Simulation summary

the reaction Al(N(CH3)2)(iPr-amd)* → Al(iPr-amd)* + N(CH3)2* on Al/Cu-terminated η2-CuAl(001) (axes b < c < a) (iPr-amd: N,N'-diisopropylacetamidinate) was studied in rev-vdW-DF2 (remark: this method puts whole depositions too far uphill), where its reaction energy for separately adsorbed reactants and products equals 0.46 eV.

The etch step SF4(g) → F (on 1 Ge) + SF3 (on 1 O) (SF4 breaking its S-F bond) on pristine rutile GeO2(110) (computational cell spanning 1.07 nm² in the surface plane) was studied in r2SCAN+rVV10 (remark: not checked against measurements; sensitive to the slab's thickness), where its E(product) − E(separated reactants) equals -1.80 eV.